First-principles data

PET-OMat-S (machine-learned potential) gives In2Al2NAs3 (P-4m2, no. 115) an E_f of -0.20 eV per atom. PBEsol predicts that CaBO3 (P1, no. 1) has an E_f of -2.48 eV per atom. PBEsol predicts that ordered GaP0.2As0.6Sb0.2 (R3m, no. 160) has an E_f of -0.26 eV per atom. SOGGA11 predicts that Cd3HgSe2STe (Cm) has an E_f of -0.48 eV per atom. r2SCAN predicts that NaAgFeBr4 (P2/m, no. 10) has an E_f of -1.04 eV per atom. SCAN predicts that HfPdGa2 (P4/mmm, no. 123) (remark: doubtful: it includes the strain energy of another functional's geometry) has an E_f of -0.62 eV per atom. HSE06 predicts that Zr2CuSb3 (P-4m2, no. 115) (remark: doubtful: it includes the strain energy of another functional's geometry) has an E_f of -0.58 eV per atom. LDA gives AgInSn (Ima2, no. 46) (remark: doubtful: it includes the strain energy of another functional's geometry) an E_f of -0.02 eV per atom. r2SCAN predicts that YScCu2Ge2 (P3m1) has an E_f of -0.75 eV per atom. PET-MAD-S 1.6 (machine-learned potential) gives In3As2Sb (Imm2, no. 44) an E_f of -0.32 eV per atom. AM05 predicts that ordered Hg0.2Zn0.8Se0.8Te0.2 (Imm2, no. 44) (remark: doubtful: it includes the strain energy of another functional's geometry) has an E_f of -0.51 eV per atom. rVV10 gives HfVSe2Te2 (P2/m, no. 10) an E_f of -0.71 eV per atom. vdW-DF3-opt2 predicts that Ga2Al2As3Sb (Cmm2) has an E_f of -0.34 eV per atom. PBEsol predicts that A15 V3Pd has an E_f of -0.16 eV per atom. r²SCAN+rVV10 gives CsCu3S2 (C2/m) an E_f of -0.63 eV per atom. BEEF-vdW gives ordered RbCd0.5Zn0.5Sb (P-6m2, no. 187) an E_f of -0.40 eV per atom. PBEsol gives CsRbLi2Hg2S4 (Cmm2) an E_f of -0.92 eV per atom. PET-OMat-S (machine-learned potential) gives ordered K0.5Rb0.5MgBi (P4mm, no. 99) an E_f of -0.45 eV per atom. PBEsol predicts that Sr2PbSiCl2 (C2/c, no. 15) (remark: doubtful: it relaxed to a cell whose proportions differ from the given one's by over 8%) has an E_f of -1.25 eV per atom. PBEsol predicts that PtNiCu2 (I-4m2, no. 119) has an E_f of -0.06 eV per atom. PET-MAD-S 1.6 (machine-learned potential) predicts that NaAgF4 (I4/mcm, no. 140) has an E_f of -1.91 eV per atom. SevenNet-0 (machine-learned potential) gives AgBiO3 (C2/m, no. 12) an E_f of -0.63 eV per atom. r2SCAN gives CsNaMoCl6 (P312, no. 149) an E_f of -1.62 eV per atom. r2SCAN predicts that La3As2S (Immm) has an E_f of -2.08 eV per atom.